Calculated properties

Compound & Symmetry & Method & Formation energy from the elements [eV/atom] \\
\hline
Y2Ge3N4 & P-421m & DFT-HSE06 & -0.68 \\
monoclinic Sr$_{2}$MoO$_{5}$ & P2$_{1}$/c & DFT-r2SCAN & -2.83 \\